When randomly distributed Ru_Hf substitutional defects in cubic HfN (hafnium(III) nitride) (space group Fm-3m, #225) (12.0 defects per 100 lattice sites, i.e. 24% of the Hf sublattice, static lattice, directionally averaged) is calculated with r2SCAN + Kubo-Greenwood on PBEsol geometries (remark: the true value may be far higher, owing to localization; not fully relaxed), the residual resistivity is 537 μΩ cm and the residual resistivity per defect concentration is 45 μΩ cm per % of sites.
When randomly placed Ta atoms on Rh sites in Rh (space group Fm-3m) (2.9 per 100 lattice sites, atoms at rest, averaged over directions) is calculated with LDA + Kubo-Greenwood on PBEsol geometries, the residual resistivity is 7.7 μΩ cm and the residual resistivity per defect concentration is 2.7 μΩ cm per % of sites.
When randomly distributed Pd_Al substitutional defects in cubic Al (aluminium) (space group Fm-3m, #225) (2.9 defects per 100 lattice sites, static lattice, directionally averaged) is calculated with PBEsol + Kubo-Greenwood, the residual resistivity is 5.3 μΩ cm and the residual resistivity per defect concentration is 1.8 μΩ cm per % of sites.
When randomly placed interstitial C atoms in RhSi (space group Pnma) (6.0 per 100 lattice sites, atoms at rest, averaged over directions) is calculated with LDA + Kubo-Greenwood on PBEsol geometries (remark: not checked against measurements; the host has few or slow carriers, so it may be off severalfold; the interstitials may not be on their most stable site; a cell changed shape, which a film might not allow), the residual resistivity is 222 μΩ cm and the residual resistivity per defect concentration is 37 μΩ cm per % of sites.
We ran r2SCAN + Kubo-Greenwood on PBEsol geometries on Co65Ti35 in amorphous form (melt-quenched, ferromagnetic initial moments, static lattice, two-current model) (remark: the same calculation in PBEsol missed its lab check on glasses; spin mixing could raise it; some moments ended antiparallel, which may not be the lowest order; this functional tends to overestimate metals' moments; a learned potential made the glass) and found that its residual resistivity is 168 μΩ cm.
When randomly distributed Zr_Sc substitutional defects in cubic Al3Sc (scandium trialuminide) (space group Pm-3m, #221) (2.9 defects per 100 lattice sites, i.e. 12% of the Sc sublattice, static lattice, directionally averaged) is calculated with LDA + Kubo-Greenwood on PBEsol geometries (remark: over 15% unsure, as the sampled cells differ; the extrapolation to zero broadening is over 20% unsure), the residual resistivity is 4.3 μΩ cm and the residual resistivity per defect concentration is 1.5 μΩ cm per % of sites.
When randomly placed Mo atoms on Ir sites in Ir (space group Fm-3m) (5.8 per 100 lattice sites, atoms at rest, averaged over directions) is calculated with r2SCAN + Kubo-Greenwood on PBEsol geometries (remark: spin-orbit coupling, which is left out, would probably raise it), the residual resistivity is 11.6 μΩ cm and the residual resistivity per defect concentration is 2.0 μΩ cm per % of sites.
When randomly placed Hf atoms on Al sites in RuAl (space group Pm-3m) (11.8 per 100 lattice sites, or 24% of the Al sites, atoms at rest, averaged over directions) is calculated with r2SCAN + Kubo-Greenwood on PBEsol geometries, the residual resistivity is 40.4 μΩ cm and the residual resistivity per defect concentration is 3.4 μΩ cm per % of sites.
We ran r2SCAN + Kubo-Greenwood on PBEsol geometries on oxygen atoms inserted at random interstitial positions in orthorhombic TiSi2 (titanium disilicide) (space group Cmcm, #63) (12.1 per 100 lattice sites, begun on the site that a later DFT search found, atoms at rest, averaged over directions) (remark: not checked against measurements) and found that its residual resistivity is 210 μΩ cm and its residual resistivity per defect concentration is 17 μΩ cm per % of sites.
When carbon atoms inserted at random interstitial positions in cubic CoAl (cobalt monoaluminide) (space group Pm-3m, #221) (2.8 for every 100 sites of the host lattice, starting from ferromagnetic order, stationary atoms, mean over transport directions, conductivities of both spins summed) is calculated with LDA + Kubo-Greenwood on PBEsol geometries (remark: not checked against measurements; spin mixing could raise it), the residual resistivity is 99.2 μΩ cm and the residual resistivity per defect concentration is 35 μΩ cm per % of sites.
We ran PBEsol + Kubo-Greenwood on randomly distributed Hf_Cu substitutional defects in cubic Cu (copper) (space group Fm-3m, #225) (12.0 defects per 100 lattice sites, static lattice, directionally averaged) and found that its residual resistivity is 106 μΩ cm and its residual resistivity per defect concentration is 8.8 μΩ cm per % of sites.
When randomly distributed In_Al substitutional defects in cubic NiAl (nickel monoaluminide) (space group Pm-3m, #221) (6.1 defects per 100 lattice sites, i.e. 12% of the Al sublattice, static lattice, directionally averaged) is calculated with LDA + Kubo-Greenwood on PBEsol geometries (remark: the extrapolation to zero broadening is over 20% unsure), the residual resistivity is 3.0 μΩ cm and the residual resistivity per defect concentration is 0.49 μΩ cm per % of sites.
When randomly distributed Al vacancies in hexagonal Al3Y (space group P63/mmc, #194) (6.2 defects per 100 lattice sites, i.e. 8% of the Al sublattice, static lattice, directionally averaged) is calculated with PBEsol + Kubo-Greenwood, the residual resistivity is 89.3 μΩ cm and the residual resistivity per defect concentration is 14 μΩ cm per % of sites.
We ran PBEsol + Kubo-Greenwood on randomly placed Sn atoms on Mo sites in Mo (space group Im-3m) (3.0 per 100 lattice sites, atoms at rest, averaged over directions) and found that its residual resistivity is 22.3 μΩ cm and its residual resistivity per defect concentration is 7.4 μΩ cm per % of sites.
When Ru36Al54O10 in amorphous form (melt-quenched, static structure) is calculated with LDA + Kubo-Greenwood on PBEsol geometries (remark: the same calculation in r2SCAN missed its lab check on glasses; the true value may be far higher, owing to localization; its elements have begun to separate, so it may depend on the cell's size; a learned potential made the glass), the residual resistivity is 315 μΩ cm.
We ran r2SCAN + Kubo-Greenwood on PBEsol geometries on randomly distributed W_Ir substitutional defects in cubic AlIr (space group Pm-3m, #221) (6.1 defects per 100 lattice sites, i.e. 12% of the Ir sublattice, static lattice, directionally averaged) (remark: spin-orbit coupling, which is left out, would probably raise it) and found that its residual resistivity is 79.7 μΩ cm and its residual resistivity per defect concentration is 13 μΩ cm per % of sites.
When amorphous Rh35Ta65 (melt-quenched, atoms at rest) is calculated with r2SCAN + Kubo-Greenwood on PBEsol geometries (remark: this method missed its lab check on glasses; a learned potential made the glass), the residual resistivity is 141 μΩ cm.
When randomly distributed Ti_Si substitutional defects in orthorhombic TiSi (titanium monosilicide) (space group Pnma, #62) (defect site fraction 6.2/100 overall, 12% on Si sites, FM initial guess, static ions, mean over x, y and z, σ = σ_↑ + σ_↓) is calculated with LDA + Kubo-Greenwood on PBEsol geometries (remark: spin mixing could raise it; may be somewhat high, as the method gives the perfect crystal a resistivity too; the host has few or slow carriers, so it may be off severalfold; relaxed without spin), the residual resistivity is 169 μΩ cm and the residual resistivity per defect concentration is 27 μΩ cm per % of sites.
When randomly distributed Sb_Ru substitutional defects in hexagonal Ru (elemental ruthenium) (space group P63/mmc, #194) (12.0 defects per 100 lattice sites, static lattice, directionally averaged) is calculated with LDA + Kubo-Greenwood on PBEsol geometries, the residual resistivity is 90.9 μΩ cm and the residual resistivity per defect concentration is 7.6 μΩ cm per % of sites.
When randomly distributed S_Al substitutional defects in tetragonal CuAl2 (copper dialuminide) (space group I4/mcm, #140) (6.2 defects per 100 lattice sites, i.e. 9% of the Al sublattice, static lattice, directionally averaged) is calculated with PBEsol + Kubo-Greenwood (remark: many defects may have changed form on relaxing), the residual resistivity is 54.9 μΩ cm and the residual resistivity per defect concentration is 8.9 μΩ cm per % of sites.
We ran PBEsol + Kubo-Greenwood on randomly distributed Co_Ni substitutional defects in orthorhombic NiSi (nickel monosilicide) (space group Pnma, #62) (3.1 defects per 100 lattice sites, i.e. 6% of the Ni sublattice, static lattice, directionally averaged) (remark: the extrapolation to zero broadening is over 20% unsure) and found that its residual resistivity is 6.7 μΩ cm and its residual resistivity per defect concentration is 2.1 μΩ cm per % of sites.